| Formula | Symmetry | experiment | Functional | Formation energy [eV/atom] |
|---|---|---|---|---|
| TaBS | R3m | - | r2SCAN+rVV10 | -1.1 |
| HgMnV2O6 | I41/amd | - | r2SCAN+U | -2.0 |
| Cr3VCl8 | C2/m | - | r2SCAN+rVV10 | -1.5 |
| spinel MgSc2S4 | - | - | r2SCAN+D3 | -2.1 |
| Tl2PtS2 | Cmc21 | - | r2SCAN+rVV10 | -0.4 |
| YHfTaO6 | P-1 | - | r²SCAN | -3.6 |
| monoclinic double perovskite Sr2SmNbO6 | - | - | r²SCAN | -3.3 |
| KCuHfTe2S | Cmcm | - | r2SCAN+rVV10 | -1.1 |
| Rh2O3(II)-type Fe2O3 | Pbcn | Fe2O3 (R-3c): formation enthalpy -825 kJ/mol (dehydrated at 400 C) | r2SCAN+U | -1.6 |
| Lu3Cu4Ge4 | Immm | - | r²SCAN | -0.6 |
| Ba5SrO2(CO4)2 | P1 | - | r²SCAN | -2.5 |
| Mn2TaMoO6 | R3 | - | HSE06 | -2.2 |
| AgFeCl6 | P-1 | - | r2SCAN+U+rVV10 | -0.6 |
| Ni6Ge2Si | P-62m | - | GGA-PBE | -0.4 |
| Mg6BiSb3 | P3m1 | - | r2SCAN+rVV10 | -0.4 |
| K3LaSb2 | Ibam | - | r2SCAN+rVV10 | -0.8 |
| Sr2FePtO6 | P4mm | - | r2SCAN+U | -1.9 |
| Ag2PdCl6 | P-31m | - | r²SCAN | -0.6 |
| CsAgUS3 | Cmcm | - | r2SCAN+rVV10 | -1.4 |
| LiLuTeSe | P-3m1 | - | r2SCAN+rVV10 | -1.6 |
| MgAl2Te4 | I-42m | - | HSEsol | -0.7 |
| MgPtO3 | P6322 | - | HSE06 | -1.2 |
| titanite-type CaAlTaO5 | - | - | HSE06 | -3.2 |
| AcGeO2N | P21 | - | HSE06 | -2.0 |
| Rb2CrI4Br | I4mm | - | r2SCAN+U | -1.2 |
| K2SiAs2 | Ibam | - | r2SCAN+rVV10 | -0.6 |
| Sc2Se3 | Fddd | - | r²SCAN | -2.0 |
| NbIrSi | Pnma | - | GGA-PBE | -0.9 |
| CsRhPb4 | I4/mcm | - | r²SCAN | -0.2 |
| BaCuNbSe4 | C2 | - | r2SCAN+rVV10 | -1.2 |
| RbCrH4 | C2/m | - | r2SCAN+rVV10 | -0.1 |
| FeNbO4 | Pnc2 | - | r²SCAN | -2.4 |